Computed values

Co(NO) adsorbed on Al/Co-terminated CoAl(110) by rev-vdW-DF2 => q_ads (Bader) -0.42 e, ΔWF on adsorption, 0.91 nm² per adsorbate 0.15 eV, upper end of the adsorbate's harmonic vibrational spectrum 1801 cm^-1
HfZrO4 (P-1), Cr on Zr's site, an ordered alloy, with the pure elements as reservoirs by rev-vdW-DF2 with HSE06 band edges (remark: not checked against measurements) => midgap formation energy 5.58 eV, most stable charge state with the Fermi level at midgap -1 e
a-InZnO (In:Zn = 1:2), In atom (neighbours O at 2.05, 2.07, 2.15 and 2.18 Å; nearest metal In at 3.14 Å; 5.0 Å from the defect) at an O vacancy holding one H (charge 0; as H on metal; the missing O was bonded to 1 In and 2 Zn; nearest metals Zn at 1.8 Å, Zn at 2.0 Å, In at 2.1 Å, In at 3.2 Å and Zn at 3.3 Å) by HSE06 on r²SCAN geometries (remark: a learned potential made the glass; it may ionize in a larger cell; this form is never the stable one in HSE06) => local s spin magnetization inside the PAW sphere 0.054 electrons, p-projected spin density integrated over the atomic PAW sphere 0.040 electrons, d component of the site-projected spin magnetisation (PAW sphere) 0.016 electrons
amorphous InGaZnO4, O atom (bonded to 1 In, 1 Ga and 2 Zn; 2.91 Å from the defect) at an O vacancy (charge 0; the missing O was bonded to 2 In, 1 Ga and 1 Zn; nearest metals In at 2.0 Å, In at 2.1 Å, Ga at 2.4 Å, Zn at 2.4 Å and In at 3.2 Å) by DFT-r2SCAN (remark: not checked against measurements; a learned potential made the glass; with the core hole its sign may differ) => initial-state contribution to the O 1s binding energy shift from the average over O atoms in the defect-free film -0.20 eV, O 1s binding energy shift in the initial-state approximation, relative to the same atom without the defect 0.12 eV
Si (silicon) (Fd-3m, cubic), tensile loading in the [111] direction, uniaxial stress state by RPBE => true stress at 15% tensile strain 17.9 GPa, true stress at 17.5% tensile strain 18.4 GPa, true stress at 20% tensile strain 18.3 GPa, true stress at 22.5% tensile strain 17.3 GPa
3C-silicon carbide (F-43m, cubic), Sr_{Si} defect by DD-RSH-CAM => most positive stable charge 2 e
the gas-phase dissociative ionization e⁻ + TiCl3(OEt) → TiCl3⁺ + OEt + 2 e⁻ by B2GP-PLYP-D3(BJ)//ωB97X-D3(BJ) (remark: not checked against measurements; a structure keeps a stray imaginary mode) => 0 K thermochemical threshold energy 13.08 eV
Si2H6 adsorbed on H-terminated Ge(100)-(2×1) with one H per dimer atom, adsorbed without dissociation, 0.78/nm² by rev-vdW-DF2//r²SCAN+rVV10 (remark: not checked against measurements) => adsorbate binding energy Eb (more negative = stronger binding) -0.35 eV
gaseous AlMe2(OMe), name: methoxodimethylaluminium by ωB97M-V//ωB97X-D3(BJ) (remark: not checked against measurements; the ion is at best metastable) => adiabatic EA -0.21 eV, anion vertical detachment energy 0.57 eV
amorphous In-Ga oxide (In:Ga = 3:1), In atom (neighbours O at 2.06, 2.09, 2.09 and 2.10 Å; nearest metal Ga at 3.18 Å; 2.3 Å from the defect) at an O vacancy (charge +1; the missing O was bonded to 4 In; nearest metals In at 2.0 Å, In at 2.3 Å, In at 2.6 Å, In at 3.4 Å and In at 3.9 Å) by DFT-r2SCAN (remark: not checked against measurements; a learned potential made the glass; it may ionize in a larger cell; this method's Ga and In couplings were 30 to 70% too small in two measured radicals; the isotropic part lacks core polarization; this form is never the stable one in HSE06) => ¹¹⁵In isotropic hyperfine coupling constant 589 MHz, smallest-magnitude eigenvalue of the In-115 hyperfine matrix 569 MHz, A_mid(¹¹⁵In) (hyperfine principal value of intermediate magnitude) 571 MHz, A_max(¹¹⁵In) (hyperfine principal value of largest magnitude) 627 MHz
gaseous CoCl(CO)3, name: tricarbonylchlorocobalt by r²SCAN-D4//ωB97X-D3(BJ) (remark: not checked against measurements; a ground state's spin is unsure) => ionization energy without geometry relaxation 9.14 eV, adiabatic ionisation potential (AIP) 8.98 eV, adiabatic EA 2.41 eV
gas-phase dissociative electron attachment e⁻ + SiMe2(NHtBu) → SiMe2⁻ + NHtBu by B2GP-PLYP-D3(BJ)//ωB97X-D3(BJ) (remark: not checked against measurements) => 0 K thermochemical threshold energy 2.82 eV
MgO (magnesia), Zn_{i} defect, +2 charge state, excluding phonon scattering by free carriers by HSE06 (partly with r²SCAN force constants) + T-matrix and Boltzmann transport (remark: the same calculation in r2SCAN missed its lab check on dopants that give free carriers; the defect's scattering is probably a little low) => defect concentration at which κ_latt(300 K) is 10% below its defect-free value 9.6e+18 per cm³, defect concentration at which κ_latt(300 K) is 50% below its defect-free value 1.5e+20 per cm³
amorphous 1:3:2 indium-gallium-zinc oxide, Ga atom (neighbours O at 1.79, 1.82 and 1.84 Å; nearest metal Ga at 2.67 Å; 1.87 Å from the defect) at an O vacancy (charge +1; the missing O was bonded to 2 Ga and 1 Zn; nearest metals Ga at 1.9 Å, Ga at 1.9 Å, Zn at 2.8 Å, Ga at 3.2 Å and Ga at 3.3 Å) by DFT-r2SCAN (remark: not checked against measurements; a learned potential made the glass; this method's Ga and In couplings were 30 to 70% too small in two measured radicals; the isotropic part lacks core polarization; this form is never the stable one in HSE06) => ⁶⁹Ga isotropic HFC constant 589 MHz, gallium-69 principal hyperfine value of least magnitude 531 MHz, intermediate-magnitude ⁶⁹Ga A-tensor principal component 534 MHz, largest-magnitude principal value of the ⁶⁹Ga hyperfine tensor 702 MHz
TiO2 (rutile), epitaxial (001) film fully strained on RuO2, P42/mnm phase by DD-PBE0 on r²SCAN+rVV10 geometries (remark: not checked against measurements) => calculated energy band gap 3.04 eV
alpha-quartz silicon dioxide, substitutional vanadium impurity at the Si site, charge 0, spin 1/2, about C2 symmetry, nucleus: Si with 4 O at 1.61 to 1.62 Å, 3.18 Å from the atom with the most spin, mean of 2 alike by PBEsol on HSE06 geometries => atomic spin population (Voronoi partitioning) 0.005 electrons